## TaNb5P6 in Amm2
PBEsol results
electronic density of states near the Fermi level (within about 0.4 eV): 0.323 states/eV per atom

## SrCoInO6 in P-31c
r2SCAN results
remark: doubtful: two programs disagree under PBEsol
electronic density of states near the Fermi level (within about 0.4 eV): 0.597 states/eV per atom
spin polarisation near the Fermi level: -99.90 %
max. atomic spin moment m_s: 1.345 Bohr magnetons

## VAg5 in P2/m, at a pressure of 3 GPa
PBEsol results
electronic density of states near the Fermi level (within about 0.4 eV): 0.621 states/eV per atom
max. atomic spin moment m_s: 2.482 Bohr magnetons

## Al5Ag in Pmma
PBEsol results
electronic density of states near the Fermi level (within about 0.4 eV): 0.361 states/eV per atom

## LuWO4 in C2/c
vdW-DF results
electronic density of states near the Fermi level (within about 0.4 eV): 0.482 states/eV per atom

## NbRe3Se6Te2 in P3m1
rev-vdW-DF2 results
electronic density of states near the Fermi level (within about 0.4 eV): 0.841 states/eV per atom

## Hf3C2Sb in P63/mmc, -1.5% biaxial strain in the (0001) plane
BEEF-vdW results
electronic density of states near the Fermi level (within about 0.4 eV): 0.328 states/eV per atom
strain energy: 7.619 meV atom⁻¹
average in-plane stress (σ_xx + σ_yy)/2 (tensile > 0): -5.145 GPa

## Mn12Si5 in R32
EV93 results
electronic density of states near the Fermi level (within about 0.4 eV): 0.972 states/eV per atom
spin polarisation near the Fermi level: -6.35 %
max. atomic spin moment m_s: 2.828 Bohr magnetons

## Ta2WN3 in P3, under biaxial strain of -3% in the (0001) plane
r2SCAN+rVV10 results
electronic density of states near the Fermi level (within about 0.4 eV): 0.382 states/eV per atom

## FeRh2Ge in I4/mmm, ferromagnetic alignment
MGGAC results
electronic density of states near the Fermi level (within about 0.4 eV): 0.399 states/eV per atom
spin polarisation near the Fermi level: -33.73 %
max. atomic spin moment m_s: 3.326 Bohr magnetons

## Nb6V7 in R-3m
HSE06 results
electronic density of states near the Fermi level (within about 0.4 eV): 0.753 states/eV per atom

## Ni4Au3 in I4/mmm, spins ferromagnetic
WC results
electronic density of states near the Fermi level (within about 0.4 eV): 1.191 states/eV per atom
spin polarisation near the Fermi level: -58.89 %
max. atomic spin moment m_s: 0.556 Bohr magnetons